Simulation summary

We ran HSE on Ba$_2$ZrMnO$_6$ (P4/mmm) (remark: not the ground state) and found that its net magnetic moment is 0.30 μB/atom.
We ran GGA-PBEsol on rock-salt lead monoselenide ((001)-plane biaxial strain: +2%) and found that its energy relative to the unstrained cell is 9.867 meV/atom and its mean in-plane stress, positive in tension is 2.580 GPa.
When ordered Ti$_{0.25}$Zr$_{0.75}$O$_2$ (C222) is calculated with GGA-PBE, the formation energy is -3.30 eV/atom.
In the lab, TiCoGe (P-62m) shows a = 6.222, c = 3.728 Å (Fe2P type). When TiCoGe (P$\bar{6}$2m) is calculated with GGA-PBEsol, the lattice constant a is 6.087 Å, the lattice constant c is 3.720 Å, the density is 7.487 g/cm³ and the mean distance to the nearest neighbour is 2.438 Å.
When ordered Mg$_{0.75}$Zn$_{0.25}$O (C2/m) ((001)-plane biaxial strain: -3.6%) is calculated with vdW-DF-C09, the energy relative to the unstrained cell is 30.91 meV/atom and the mean in-plane stress, positive in tension is -15.29 GPa.
When beta-trigermanium tetranitride (P6$_3$/m) ((0001)-plane biaxial strain: -1.2%) is calculated with GGA-PBEsol, the strain normal to the (0001) plane is 0.625 %.
When HgSnN2 (P-6m2) is calculated with PBE+D3(BJ), the formation energy is 1.10 eV/atom.
We ran GGA-PBEsol on TiWO$_5$ (C2) (remark: doubtful) and found that its hole mass (harmonic mean over directions) is 3.015 m_e.
When ScAlN2 (R-3m) (+1% biaxial strain in the (0001) plane) is calculated with GGA-PBE, the mean electron effective mass is 0.35 m_e.
In experiments on unstrained Zr0.5Ti0.5O2 (orthorhombic, Pbcn), the density is 5.15 g/cm³ (theoretical density from unit cell). When ordered Zr$_{0.5}$Ti$_{0.5}$O$_2$ (Cmmm) (under uniaxial strain of +1.5% in the [010] direction) is calculated with GGA-PBEsol, the lattice constant a is 6.650 Å, the lattice constant b is 6.807 Å, the lattice constant c is 3.095 Å, the density is 4.815 g/cm³, the mean distance to the nearest neighbour is 1.989 Å and the shortest distance from Ti to its first shell of neighbours is 1.958 Å.
When SnPtS4 (P2/m) is calculated with rev-vdW-DF2, the volume is 20.7 Å³/atom.
We ran GGA-PBEsol on a sheet of ordered PbS$_{0.5}$Se$_{0.5}$ (+2% uniaxial strain along the shortest lattice vector) and found that its energy relative to the unstrained cell is 1.998 meV/atom and its uniaxial stress, positive in tension is 0.716 N/m.